Calculated properties

Fe₂SeTe (C222, #21) by DFT (PBEsol) → DOS near E_F (about ±0.4 eV) 1.290 states/eV per atom, maximum spin magnetic moment on a single atom 2.429 Bohr magnetons
intermetallic NiAuMg₂ (P4/mmm, #123), -1% biaxial strain parallel to (110) by DFT (PBE) → DOS near E_F (about ±0.2 eV) 0.448 states/eV per atom, Fermi velocity averaged over the Fermi surface 6.783 10⁵ m/s, energy relative to the unstrained structure 0.267 meV atom⁻¹, half-trace of the in-plane stress tensor (compression negative) -0.430 GPa
rubidium magnesium scandium nitride (RbMgScN₂) (P4̄m2, #115) by DFT-LDA → average electron effective mass 0.40 m₀
Ge₃Ga₂Te₆ (R3m, #160) by vdW-DF-cx → DOS near E_F (about ±0.4 eV) 0.312 states/eV per atom
intermetallic TiCo₆Al₆ (P6/mmm, #191) by SevenNet-l3i5 (machine-learned potential) → volume 13 Å^3/atom
Cu4Al3 (C2/m), -2% biaxial strain in the (001) plane by r2SCAN meta-GGA → DOS near E_F (about ±0.2 eV) 0.227 states/eV per atom, energy relative to the unstrained structure 5.858 meV atom⁻¹, half-trace of the in-plane stress tensor (compression negative) -4.173 GPa
NaLiTaNbO6 (R3), +1% uniaxial strain along [1-100] by RPBE → average electron effective mass 1.07 m₀
Sb₂STe₂ (Cm, #8), at 1.5 GPa by r2SCAN+D3(BJ) → longest Sb–X distance (X = first-shell neighbor) 3.184 Å, dilatation ΔV/V -5.997 %